{"compound": "Ba3Rh2In", "space_group": "P21/c, #14", "method": "r²SCAN", "states at the Fermi level per eV per atom of its element (Ba 5d)": 0.38, "states at the Fermi level per eV per atom of its element (Rh 4d)": 0.22, "states at the Fermi level per eV per atom of its element (In 5s)": 0.028, "states at the Fermi level per eV per atom of its element (In 5p)": 0.61}